Compound, Symmetry, Method, Result
MoIr2Zn, #123, r2SCAN, average Mo Bader charge 1.01 e; average Ir Bader charge -0.76 e; average Zn Bader charge 0.51 e
PtSnS, P213, r2SCAN, band-gap shift per unit pressure 9.8 meV/GPa; calculated band gap volume deformation potential -1.22 eV; calculated logarithmic volume derivative of the minimum direct bandgap -1.10 eV; bulk modulus −V(∂P/∂V) 124 GPa
FeRh4Zn2Sn, #123, r2SCAN, number of electrons in occupied 5s states per Sn atom 1.3; occupied Sn 5s band center relative to the Fermi level -8.83 eV; number of electrons in occupied 5p states per Sn atom 2.8; occupied Sn 5p band center relative to the Fermi level -4.60 eV
KMnFe2Br8, #1, r2SCAN+U+rVV10, shortest Fe–Br bond length 2.32 Å; shortest Mn–Br bond length 2.58 Å; shortest K–Br bond length 3.22 Å
Rb2TlNpO6, #139, r2SCAN, calculated electronic band gap 1.3 eV
LaUMoO6, #163, r2SCAN+U, m*_DOS (electrons) 25 m_e; effective density of states in the conduction band at room temperature 3.1e+21 cm^-3; separation between the lowest conduction band and the next one of the same spin 0.00 eV; hole mass 9.2 m_e; hole DOS effective mass 9.3 m_e; effective density of states at the valence band edge at room temperature 7.1e+20 cm^-3
NiPd2Te6, #162, r2SCAN+rVV10, shear modulus G 27.3 GPa; Young's modulus (Y) 71.1 GPa; Poisson coefficient 0.30; volumetric mass density 8.00 g/cc; bulk modulus −V(∂P/∂V) 56.3 GPa; elastic anisotropy (universal index) 1.2
Cs3Ce2AgS6, #12, r2SCAN+rVV10 shifted to the HSE06 gap, "calculated absorption threshold measured from the band-gap energy 0.07 eV; threshold energy for direct absorption of 10 per micrometer 2.00 eV; linear absorption coefficient (direct transitions, 589 nm) 17 per μm; η_max of an ideal 0.5 μm thick solar cell (direct transitions only) 24.5 %"